Calculated properties

Formula  Symmetry  Case  Method  Remark  Result
diamond cubic silicon  Fd-3m, No. 227  nitrogen substitutional, charge 0, C3v symmetry, atom: the defect's N, with 3 Si as neighbours  r²SCAN  -  on-site force constant along the stiffest axis (all other atoms fixed) 18.4 eV/Å²; intermediate principal value of the onsite force-constant tensor Φ_ii (all other atoms clamped) 18.0 eV/Å²; smallest eigenvalue of the on-site force-constant matrix with all other atoms held fixed 4.98 eV/Å²
alpha-quartz silica  -  sulfur atom occupying an oxygen lattice site complexed with an aluminum atom occupying a silicon lattice site, charge 0, C1 symmetry, atom: the defect's Al, with 3 O and 1 S as neighbours  r²SCAN  -  on-site force constant along the stiffest axis (all other atoms fixed) 40.7 eV/Å²; intermediate principal value of the onsite force-constant tensor Φ_ii (all other atoms clamped) 33.5 eV/Å²; smallest eigenvalue of the on-site force-constant matrix with all other atoms held fixed 10.5 eV/Å²
4H-silicon carbide  -  silicon on the carbon site complexed with a chlorine atom occupying a carbon lattice site, 4H polytype, charge +3, C1 symmetry, atom: the defect's Si, with 4 Si as neighbours  r²SCAN  -  on-site force constant along the stiffest axis (all other atoms fixed) 32.0 eV/Å²; intermediate principal value of the onsite force-constant tensor Φ_ii (all other atoms clamped) 29.9 eV/Å²; smallest eigenvalue of the on-site force-constant matrix with all other atoms held fixed 22.1 eV/Å²
monoclinic hafnium oxide  P2_1/c, No. 14  nitrogen atom occupying an oxygen lattice site complexed with a calcium atom occupying a hafnium lattice site, charge 0, at a 3-fold site of O, C1 symmetry, atom: the defect's N, with 1 O, 2 Hf and 1 Ca as neighbours  r²SCAN  -  on-site force constant along the stiffest axis (all other atoms fixed) 29.2 eV/Å²; intermediate principal value of the onsite force-constant tensor Φ_ii (all other atoms clamped) 11.5 eV/Å²; smallest eigenvalue of the on-site force-constant matrix with all other atoms held fixed 7.69 eV/Å²
β-silicon nitride  -  carbon atom occupying a nitrogen lattice site complexed with a boron atom occupying a silicon lattice site, charge +1, C1 symmetry, atom: the defect's B, with 3 N as neighbours  r²SCAN  -  on-site force constant along the stiffest axis (all other atoms fixed) 37.2 eV/Å²; intermediate principal value of the onsite force-constant tensor Φ_ii (all other atoms clamped) 34.9 eV/Å²; smallest eigenvalue of the on-site force-constant matrix with all other atoms held fixed 12.9 eV/Å²
sapphire (alumina)  -  carbon atom occupying an oxygen lattice site complexed with a carbon atom occupying an aluminum lattice site, charge -1, C1 symmetry, atom: the other of the defect's two C, with 1 C and 3 Al as neighbours  r²SCAN  -  on-site force constant along the stiffest axis (all other atoms fixed) 64.9 eV/Å²; intermediate principal value of the onsite force-constant tensor Φ_ii (all other atoms clamped) 28.4 eV/Å²; smallest eigenvalue of the on-site force-constant matrix with all other atoms held fixed 14.1 eV/Å²
zinc-blende SiGe  F-43m, No. 216  hydrogen interstitial complexed with the hydrogen interstitial, an ordered alloy, charge 0, C2v symmetry, atom: the other of the defect's two H, with 1 H as neighbours  r²SCAN  -  on-site force constant along the stiffest axis (all other atoms fixed) 28.9 eV/Å²; intermediate principal value of the onsite force-constant tensor Φ_ii (all other atoms clamped) 0.95 eV/Å²; smallest eigenvalue of the on-site force-constant matrix with all other atoms held fixed 0.72 eV/Å²; harmonic ZPE(H) − ZPE(D) 53 meV
InGaZnO4 (IGZO)  P2/m, No. 10  hydrogen interstitial complexed with zinc on the gallium site, Ga and Zn ordered in rows, charge 0, Cs symmetry, atom: the defect's H, with 1 O as neighbours  r²SCAN  -  on-site force constant along the stiffest axis (all other atoms fixed) 44.5 eV/Å²; intermediate principal value of the onsite force-constant tensor Φ_ii (all other atoms clamped) 2.66 eV/Å²; smallest eigenvalue of the on-site force-constant matrix with all other atoms held fixed 2.28 eV/Å²; harmonic ZPE(H) − ZPE(D) 90 meV
baddeleyite (zirconia)  -  hydrogen interstitial complexed with an aluminum atom occupying a zirconium lattice site, charge 0, C1 symmetry, atom: the defect's Al, with 6 O and 1 H as neighbours  r²SCAN  -  on-site force constant along the stiffest axis (all other atoms fixed) 17.7 eV/Å²; intermediate principal value of the onsite force-constant tensor Φ_ii (all other atoms clamped) 12.5 eV/Å²; smallest eigenvalue of the on-site force-constant matrix with all other atoms held fixed 12.0 eV/Å²
wurtzite gallium nitride  P6_3mc, No. 186  hydrogen interstitial complexed with an aluminum atom occupying a gallium lattice site, charge -1, Cs symmetry, atom: the defect's Al, with 1 H and 4 N as neighbours  r²SCAN  -  on-site force constant along the stiffest axis (all other atoms fixed) 20.9 eV/Å²; intermediate principal value of the onsite force-constant tensor Φ_ii (all other atoms clamped) 19.8 eV/Å²; smallest eigenvalue of the on-site force-constant matrix with all other atoms held fixed 15.7 eV/Å²
hafnon (hafnium silicate)  -  hafnium vacancy complexed with a phosphorus atom occupying a silicon lattice site, charge -1, C1 symmetry, atom: the defect's P, with 4 O as neighbours  r²SCAN  further local modes may be missing  on-site force constant along the stiffest axis (all other atoms fixed) 78.4 eV/Å²; intermediate principal value of the onsite force-constant tensor Φ_ii (all other atoms clamped) 59.8 eV/Å²; smallest eigenvalue of the on-site force-constant matrix with all other atoms held fixed 50.7 eV/Å²